Calculated properties

With PBEsol, we obtain for Co3Cu2Ge in Cmmm a theoretical density of 9.416 g/cm^3, a ⟨d$_{NN}$⟩ of 2.461 angstrom, an a of 3.634 angstrom, a cell parameter along the b axis of 10.71 angstrom, a c of 3.411 angstrom and a mean distance d$_{avg}$ of the 12 nearest atoms from the Co site of 2.503 angstrom.
Calculations on Ba$_4$P$_2$S in Cmce with HSE06 yield a theoretical density of 3.962 g/cm^3, a ⟨d$_{NN}$⟩ of 3.045 angstrom, an a of 7.850 angstrom, a cell parameter along the b axis of 16.71 angstrom, a c of 8.224 angstrom and an average distance from S to its 6 nearest neighbors of 3.049 angstrom.